Calculated properties

Task: estimate the r²SCAN+rVV10 result for orthorhombic antipolar HfO₂ (space group No. 61, Pbca) containing lanthanum on 6.25% of its cation sites and charge-balancing oxygen vacancies on 1.56% of its O sites (epitaxially strained to the (111) plane of the polar phase at +3% biaxial strain, in its own lowest-energy orientation, single Hf₃₀La₂O₆₃ SQS).
Answer: mean Bader charge of La 2.16 e, mean Bader charge of Hf 2.73 e and mean Bader charge of O -1.37 e

Q: What does r²SCAN+rVV10 give for polar orthorhombic (Pca21) ZrO₂ with La on 12.5% of the cation sites and compensating vacancies on 3.12% of the O sites (epitaxially strained to the (001) plane of the polar phase at 0% biaxial strain, in its own lowest-energy orientation, single Zr₂₈La₄O₆₂ SQS) (remark: the best-oriented polar phase is strongly distorted)?
A: The mean Bader charge of La is 2.15 e, the mean Bader charge of Zr is 2.68 e and the mean Bader charge of O is -1.35 e.

Q: What does r²SCAN+rVV10 give for monoclinic ZrO₂ (P21/c) alloyed with La and V at 3.12% and 3.12% of the metal sites, respectively (σ = 0, single SQS configuration, Zr₃₀LaVO₆₄)?
A: The mean Bader charge of La is 2.14 e, the mean Bader charge of Zr is 2.68 e, the mean Bader charge of V is 2.36 e and the mean Bader charge of O is -1.33 e.

Q: What does r²SCAN+rVV10 give for La,Ta-codoped polar orthorhombic ZrO₂ (Pca2₁) with 6.25% La and 6.25% Ta on the cation sites (epitaxially strained to the (001) plane of the polar phase at 0% biaxial strain, in its own lowest-energy orientation, single Zr₂₈La₂Ta₂O₆₄ SQS)?
A: The mean Bader charge of La is 2.15 e, the mean Bader charge of Zr is 2.69 e, the mean Bader charge of Ta is 3.03 e and the mean Bader charge of O is -1.34 e.